{"formula": "SnHfO4", "sg": "#31", "case": "pressurized to 20 GPa", "xc": "PBE", "electron effective mass m* [m_0]": 0.42}
{"formula": "2H-WSSe", "sg": "#186", "xc": "TPSS", "electron effective mass m* [m_0]": 0.47}
{"formula": "Zn2SiGeN4", "sg": "Pc", "case": "-1% biaxial strain in the (001) plane", "xc": "mBJ", "electron effective mass m* [m_0]": 0.31}
{"formula": "Sn3Hf2O10", "sg": "#65", "xc": "r2SCAN", "electron effective mass m* [m_0]": 0.36}
{"formula": "α-sodium aluminate", "case": "(0001) biaxial strain, ε = -2.4%", "xc": "PBE", "electron effective mass m* [m_0]": 0.40}
{"formula": "ordered Sn0.5Si0.5O2", "sg": "#22", "xc": "PBE", "electron effective mass m* [m_0]": 0.60}
{"formula": "ordered K0.5Na0.5ZnF3", "sg": "#225", "case": "-3% [001] uniaxial strain", "xc": "PW91", "electron effective mass m* [m_0]": 0.46}
{"formula": "Na3OCl", "sg": "Pm-3m", "case": "-1% biaxial strain in the (111) plane", "xc": "LDA", "electron effective mass m* [m_0]": 0.35}
{"formula": "ordered W0.5Mo0.5S2", "sg": "#187", "case": "(0001) biaxial strain, ε = +2.4%", "xc": "vdW-DF", "electron effective mass m* [m_0]": 0.67}
{"formula": "CdZn2Sn3S3Se3", "sg": "#157", "xc": "RPBE", "electron effective mass m* [m_0]": 0.43}
{"formula": "SnAl2HfO6", "sg": "P4/mmm", "xc": "PBE", "electron effective mass m* [m_0]": 0.48}
{"formula": "GeSi2N4", "sg": "#160", "case": "pressurized to 16 GPa", "xc": "LDA", "electron effective mass m* [m_0]": 0.37}
{"formula": "ordered AlP0.2As0.4Sb0.4", "sg": "#8", "case": "-2.4% [001] uniaxial strain", "xc": "PBE+D3(BJ)", "electron effective mass m* [m_0]": 0.37}
{"formula": "Pb2BiTaO6", "sg": "Amm2", "xc": "PBEsol", "electron effective mass m* [m_0]": 0.52}
{"formula": "LaBaAlTiO6", "sg": "F-43m", "case": "on the lattice of LaPbAlTiO6", "xc": "PBE", "remark": "doubtful", "electron effective mass m* [m_0]": 1.63}
{"formula": "cadmium fluoride", "case": "atomically thin sheet, in-plane ε_xx = ε_yy = +1%", "xc": "PW91", "electron effective mass m* [m_0]": 0.56}
{"formula": "indium monoselenide", "case": "atomically thin sheet, in-plane ε_xx = ε_yy = +1.5%", "xc": "MS2", "electron effective mass m* [m_0]": 0.19}
{"formula": "ordered Sc0.5In0.125Al0.375N", "sg": "#12", "case": "+1% [100] uniaxial strain", "xc": "PBE", "electron effective mass m* [m_0]": 0.47}
{"formula": "ordered Hf0.75Zr0.25S2", "sg": "#10", "xc": "PBE", "remark": "doubtful", "electron effective mass m* [m_0]": 0.56}
{"formula": "Sr2CaGa3Sn3H3", "sg": "R3", "xc": "PBE", "electron effective mass m* [m_0]": 0.31}
{"formula": "ZrSiC2", "sg": "#156", "case": "P3m1 configuration, 38% heteroatomic pairs", "xc": "rSCAN", "electron effective mass m* [m_0]": 0.95}
{"formula": "Bi2TiWO8", "sg": "C2", "xc": "PBE", "electron effective mass m* [m_0]": 0.85}
{"formula": "T2-MgAl2C2", "sg": "P-3m1", "case": "-0.8% biaxial strain in the (11-20) plane", "xc": "GLLB-SC", "electron effective mass m* [m_0]": 0.39}
{"formula": "BiGaO4", "sg": "#152", "case": "+3% equibiaxial strain in (0001), other strain components zero", "xc": "r2SCAN", "electron effective mass m* [m_0]": 0.47}
{"formula": "ordered Ge0.5Si0.5O2", "sg": "#20", "xc": "PBEsol", "electron effective mass m* [m_0]": 0.52}
{"formula": "ordered AlP0.75As0.25", "sg": "#38", "xc": "WC", "electron effective mass m* [m_0]": 0.30}
{"formula": "K2GeAs2", "sg": "#72", "case": "(001) biaxial strain, ε = +3%", "xc": "WC", "remark": "doubtful", "electron effective mass m* [m_0]": 1.03}
{"formula": "ordered Mg0.5Zn0.5Cl2", "sg": "#115", "case": "-1% [110] uniaxial strain", "xc": "LAK", "electron effective mass m* [m_0]": 0.44}
{"formula": "bismuth monochloride", "sg": "#12", "xc": "LDA", "electron effective mass m* [m_0]": 0.15}
{"formula": "AlB2N3", "sg": "#194", "case": "pressurized to 6 GPa", "xc": "PBE+D3(BJ)", "electron effective mass m* [m_0]": 0.47}
{"formula": "In3GaS4", "sg": "I422", "case": "at 0.5 GPa", "xc": "PBE", "remark": "doubtful: the gap is so narrow that the bands may be inverted", "electron effective mass m* [m_0]": 0.39}
{"formula": "SnPbP2", "sg": "#156", "xc": "LDA", "remark": "doubtful: the gap is so narrow that the bands may be inverted", "electron effective mass m* [m_0]": 0.31}